Calculated properties

## CoPtGeSi in P4mm, keeping the PtTiGeSi lattice
DFT-HSE06 results
max. atomic spin moment m_s: 1.607 Bohr magnetons
ν (Hill average): 0.328
aggregate compressional wave velocity V_P: 3.491 km/s
polycrystalline shear wave velocity: 1.765 km/s
θ_D from the mean sound velocity: 237.9 K

## V5Nb in P-3m1, uniaxial [0001] strain of -2%
DFT-r2SCAN results
V/N: 14.1 Å³ per atom

## MgY2SiSe6 in R-3
SevenNet-l3i5 (machine-learned potential) results
remark: without LO-TO splitting
maximum zone-center phonon frequency (no LO-TO splitting): 274 cm-1

## RhOsLa2Si4 in Amm2, uniaxial [100] strain of +2%
DFT-r2SCAN results
distance from Os to its farthest first-shell neighbor: 2.417 Å
average lateral strain: -0.618 %

## KWOsO6 in P312
DFT-r2SCAN results
remark: doubtful: two programs disagree under PBEsol
max. atomic spin moment m_s: 2.143 Bohr magnetons

## Cu2AgFrS2 in C2/c, ordered P-1 structure
DFT-r2SCAN results
remark: doubtful
electron effective mass: 0.48 mₑ

## GaAl4P2As3 in I-4m2
SG4 results
bulk modulus K: 78 GPa

## P2S3 (diphosphorus trisulfide) in Pnma
HSE06+D3(BJ) results
calculated energy band gap: 1.37 eV